r²SCAN run on NdPdP in P6_3/mmc, No. 194 finished: field gradient Vzz (P) = -2.90 ×10²¹ V/m², field gradient's asymmetry (P) = 0.00